Computed values

HSE06 + Boltzmann transport with a constant relaxation time predicts that Ti₂Rh (space group I4/mmm, #139) (r2SCAN structure) (remark: the same calculation in r2SCAN missed its lab check on Hall coefficients for a constant mean free path) has an ordinary Hall effect (OHE) coefficient in a weak a-axis magnetic field at 295 K (negative for electrons) of -0.709 ×10⁻¹⁰ m³/C, a low-field ordinary Hall coefficient R_H at 295 K for B ∥ c of 4.50 ×10⁻¹⁰ m³/C and an ordinary R_H at 295 K (low-field limit, directional average, negative if electron-like) of 1.03 ×10⁻¹⁰ m³/C.
DFT-r2SCAN gives an O atom (of a hydroxyl; neighbours Ga at 1.95 Å (which has 4 O), In at 2.31 Å (5 O), In at 2.37 Å (5 O); H at 0.983 Å; 0.98 Å from the defect) at interstitial H (charge +1; as a hydroxyl; nearest metals Ga at 2.4 Å, Ga at 2.6 Å, In at 2.7 Å, In at 2.8 Å and In at 2.8 Å) in InGaZnO₄ in the amorphous state (remark: not checked against measurements; a learned potential made the glass; without the cell's charged background, about 0.2 eV higher per unit of positive charge; with the core hole its sign may differ) an O 1s XPS binding energy shift (initial-state approximation) referenced to the mean of all O sites in the defect-free film of 1.31 eV and an initial-state contribution to the O 1s binding energy shift, referenced to the same atom with no defect present of 1.68 eV.
HSE06-D3(BJ)//r²SCAN+rVV10 predicts that the reaction O-H* + SiMe3(NMe2) → O-SiMe3* + HNMe2 (SiMe3(NMe2) = (dimethylamino)trimethylsilane) on (0001) surface of β-Si₃N₄ with 6.0 OH and 6.0 NH groups per square nanometre (1.50 nm² cell) (remark: r2SCAN+rVV10 missed its lab check on barriers; a higher saddle may lie on the way; the saddle covers only part of the step; the slab has a lower form) has a reaction barrier from the adsorbed state of 0.62 eV and a transition-state energy relative to the separated reactants of -0.36 eV.
B2GP-PLYP-D3(BJ)//ωB97X-D3(BJ) gives the gas-phase dissociation Zr(allyl)Cl3 → Zr(allyl)Cl2 + Cl (remark: not checked against measurements) a bond dissociation energy D_0 of 4.48 eV.
r²SCAN with HSE06 band edges gives Y on Al's site in CuAu-ordered GaAlAs2 (space group P-4m2) (an ordered alloy, with the pure elements as reservoirs) (remark: not checked against measurements) a formation energy for E_F in the middle of the band gap of -0.13 eV and a lowest-formation-energy charge state at midgap of 0.00 e.
r²SCAN+rVV10//rev-vdW-DF2 gives the reaction cyclo[CCHCHCHCH]* → CHCHCHCHC* on Ni/Si-terminated NiSi(010) (axes b < a < c) (remark: not checked against measurements; the surface itself rearranges) a ΔE_rxn (species adsorbed separately) of -0.38 eV.
LAK on r²SCAN geometries gives an O atom (bonded to 2 In and 1 Ga; 2.42 Å from the defect) at interstitial H (charge -1; as a hydroxyl; nearest metals Ga at 2.5 Å, In at 2.6 Å, In at 2.9 Å, Ga at 3.0 Å and In at 3.1 Å) in a-In-Ga-O (cation ratio In:Ga = 3:1) (remark: such values missed their lab check; a learned potential made the glass; metals trap two of the electrons, and in HSE06 such forms are almost never as stable as charge +1) a C_Q (e²qQ/h) of ¹⁷O of 4.20 MHz.
DFT-r2SCAN predicts that interstitial H near the interface of pseudomorphic Al0.25Ga0.75N on GaN(0001) (5.0 Å into the Al0.25Ga0.75N from interface 1, the Ga face, (0001), of GaN against Al0.25Ga0.75N, bonded to 1 Ga + 1 N at charge +1, bonded to 1 Al + 2 Ga at charge -1) (remark: one site in one model; one charge is only metastable; the same calculation in HSE06 missed its lab check) has an ε(+1/0) − E_VBM, GaN of 3.00 eV.